Simulation summary

tetragonal AgPtZr4 (P4/mmm) by optB86b-vdW -> DOS within ~0.2 eV of E_F 0.554 states/eV per atom
tetragonal AuRuSn4 (P4/mmm) by r2SCAN+SOC -> DOS within ~0.2 eV of E_F 0.350 states/eV per atom
CaAu2GaAl (I-4m2) by PBEsol+D3(BJ) -> DOS within ~0.2 eV of E_F 0.460 states/eV per atom
orthorhombic C4TaWZr2 (Pmm2) by r2SCAN-L -> DOS within ~0.2 eV of E_F 0.691 states/eV per atom
hexagonal IrLiNb (P-62m) by HSE12s (remark: doubtful) -> DOS within ~0.2 eV of E_F 0.643 states/eV per atom
monoclinic P4TaVW2 (C2) by DFT-r2SCAN -> DOS within ~0.2 eV of E_F 0.460 states/eV per atom
orthorhombic Ge4Sn (Imma), +2.4% biaxial strain in the (100) plane by SOGGA -> DOS within ~0.2 eV of E_F 0.089 states/eV per atom
hexagonal Cd2Cu2GeSi (P-6m2) by PBEsol+SOC -> DOS within ~0.2 eV of E_F 0.386 states/eV per atom
tetragonal Se4W (P4/mcc) by DFT-r2SCAN (remark: doubtful) -> DOS within ~0.2 eV of E_F 0.478 states/eV per atom
tetragonal NbPt6Ti (P4/mmm), on the lattice of TiNbRu6 by r2SCAN+SOC -> DOS within ~0.2 eV of E_F 0.930 states/eV per atom
triclinic C2CuN2Te2 (P-1) by HSE06+D3(BJ) -> DOS within ~0.2 eV of E_F 0.075 states/eV per atom, Hill-averaged shear modulus G_H 10.99 GPa, polycrystalline Young's modulus (Hill) 28.79 GPa, ν_VRH 0.309
hexagonal AgGeHf (P-6m2) by DFT-PBEsol -> DOS within ~0.2 eV of E_F 0.567 states/eV per atom, Drude plasma energy ħω_p averaged over directions 3.050 eV, in-plane Drude plasma frequency 2.722 eV, ħω_p,c 3.616 eV, directionally averaged resistivity–mean free path product 18.76 10⁻¹⁶ Ω m², basal-plane ρλ 25.15 10⁻¹⁶ Ω m²
Au (Fm-3m) by DFT-r2SCAN -> DOS within ~0.2 eV of E_F 0.271 states/eV per atom, ⟨v_F⟩ 14.22 10⁵ m/s, Hill-averaged shear modulus G_H 18.75 GPa, polycrystalline Young's modulus (Hill) 54.06 GPa, elastic modulus C11 169.8 GPa, elastic modulus C12 147.5 GPa [experimental value: shear modulus = 27 GPa (polycrystal, pure, annealed), Young's modulus = 82.7 GPa (wrought), C11 = 186 GPa (fcc, single crystal, 298 K), C12 = 157 GPa (fcc)]
Ge2C (I-4m2) by DFT-PBEsol -> DOS within ~0.2 eV of E_F 0.065 states/eV per atom
PbSi5C2 (Amm2) by rSCAN -> DOS within ~0.2 eV of E_F 0.196 states/eV per atom
tetragonal Ag4Mg3Ti (P4/mmm), on the lattice of Mg3ScAg4 by DFT-PBEsol -> DOS within ~0.2 eV of E_F 0.632 states/eV per atom